clean monoclinic HfO2(-111) surface, F atom (in F3S; bonded to S) of reacted SF4 (split into F3S (on Hf and O) and F (on Hf)), surface coverage 0.76 nm⁻² by r2SCAN ΔSCF on r2SCAN+rVV10 geometries (remark: its lab check passed, but had no case like this; other products may be lower) => binding energy E_b of the fluorine 1s level with respect to the vacuum level of the surface without adsorbates (calibrated to one measured line) 692.74 eV
H-capped Si(110) with H bonded 1:1 to the top-layer Si atoms, F atom (bonded to Si of the surface; one of 3 alike) of reacted ClF3 (split into Cl (on Si) and 3 × F (on Si)), surface coverage 0.80 nm⁻² by PBEsol ΔSCF on r2SCAN+rVV10 geometries (remark: other products may be lower) => binding energy E_b of the fluorine 1s level with respect to the vacuum level of the surface without adsorbates (calibrated to one measured line) 691.16 eV
a-SiO2 (4.1 OH/nm²), F atom (in F2Ge; bonded to Ge; one of 2 alike) of the adsorbed product of the step O-H* + O-GeF3* → (O)2GeF2* + HF (earlier: GeF4 binds at O-H and loses F as HF), surface coverage 0.69 nm⁻² by HSE06 ΔSCF on r2SCAN+rVV10 geometries (remark: its lab check passed, but had no case like this; one small patch, and a learned potential made the glass; the surface is metastable, as it has a lower form; the product may have lower forms) => binding energy E_b of the fluorine 1s level with respect to the vacuum level of the surface without adsorbates (calibrated to one measured line) 692.78 eV